Computed values

formula  symmetry  theory  lowest zone-centre optic mode frequency (negative when imaginary) [cm^-1]  average ε∞  static refractive index n(0) averaged over directions
AuCaF5  P-1, #2  r2SCAN  62.25  2.268  1.506